r2SCAN+rVV10 run on monoclinic PuLa2Tl3Te6 [No. 12] finished: magnetic moment = 0.0 Bohr magnetons per atom
r2SCAN+rVV10 run on Rb2Li2ThSe4 [C2/m] finished: CBM effective mass = 0.91 m_e